HISS predicts that a missing O atom near the SiO$_2$-on-Si$_3$N$_4$ interface (0.4 Å from interface 1 in a-SiO$_2$, coordinated by 2 Si, E$_F$ at the a-Si$_3$N$_4$ VBM, chemical potential referenced to O$_2$ molecules) (remark: one site in one model; not checked against measurements) has a formation energy (charge +1) of 5.68 eV and a formation energy (charge 0) of 5.67 eV.

ωB97X-D3(BJ) gives the reactant-side complex (gas-phase silylation, IrCl3 + Si2H6 → Ir(SiH3)Cl2 + SiH3Cl) (multiplicity = 3) an entropy at 298 K and 1 bar relative to the separated reactants of -171.8 J/(mol K), a Ir-H distance (additional bond between the two reactants) of 1.72 Å, a Ir-H Mayer bond order (additional bond between the two reactants) of 0.42, a Ir-Si distance (additional bond between the two reactants) of 2.62 Å, a Ir-Si Mayer bond order (additional bond between the two reactants) of 0.41 and a total Hirshfeld charge on the first reactant's atoms of -0.31 e.

optB88-vdW//r2SCAN+rVV10 gives the reaction Ru(EtCp)* + H2 → RuH(EtCp)* + H* (with that H on an atom that held the fragment) on amorphous Al$_2$O$_3$ surface with 7.2 OH groups per nm² after bis(ethylcyclopentadienyl)ruthenium reacts with O-H* to form O-Ru(EtCp)* and release ethylcyclopentadiene (A = 1.11 nm² per cell) (remark: not checked against measurements; one patch of a glass that a learned potential made; the slab has a lower form) a transition-state energy (relative to the separated reactants) of 0.69 eV and a reaction energy (from the separated reactants to the adsorbed products) of 0.26 eV.

r2SCAN-D4//ωB97X-D3(BJ) predicts that the gas-phase ion-pair formation e⁻ + RhCp(CO)2 → Rh(CO)2⁺ + Cp⁻ + e⁻ (remark: not checked against measurements; a ground state's spin is unsure) has a thermochemical threshold energy at 0 K of 10.04 eV.

ωB97M-V/C-PCM//B3LYP-D4 predicts that the aqueous silicon oxynitride etch step in which water breaks the Si-O bond of the model cluster Si(NH$_2$)$_2$(OH)-OSiH$_3$ with the help of H$_3$PO$_4$ (associative pathway, 3 additional explicit waters, etchant concentration 1 mol/L) (remark: this method missed its lab check; the vibrations don't confirm a saddle) has a Gibbs energy of the first transition state relative to the separated reactants (Si-O forms and H transfer, 25 °C) of 22.9 kJ/mol.

r2SCAN + transition-state theory with a kT/h prefactor predicts that an O vacancy near the SiO$_2$/Al$_{0.25}$Ga$_{0.75}$N interface, polar faces of Al$_{0.25}$Ga$_{0.75}$N (1.0 Å into the amorphous SiO2 from interface 1, the metal face, (0001), of Al0.25Ga0.75N against SiO2, total charge +1, reaction: H in the O vacancy → the vacancy + H on a nearby anion) (remark: one path at one site in one model; not checked against measurements) has a log10 of the zero-point-corrected forward rate per second (at 125 °C) of -10.5 and a log10 of the zero-point-corrected forward rate per second (at 400 °C) of -0.7.

scalar-relativistic r2SCAN gives a free pair of neutral gallium and platinum atoms (for the lowest-energy unrestricted determinant found) a net number of unpaired spins (0.35 Å apart) of 3, a net number of unpaired spins (0.4 Å apart) of 3, a net number of unpaired spins (0.45 Å apart) of 3, a net number of unpaired spins (0.5 Å apart) of 1, a net number of unpaired spins (0.6 Å apart) of 1 and a net number of unpaired spins (0.7 Å apart) of 1.

vdW-DF2 predicts that XeF$_2$ adsorbate on a clean TiN(100) substrate (coverage 0.86 per nm², reacted: split into Xe (on Ti) and 2 × F (on Ti), 2 Xe-F bonds opened) (remark: the same calculation in r2SCAN+rVV10 missed its lab check) has a reactive adsorption energy from the gas (negative if exothermic) of -7.82 eV.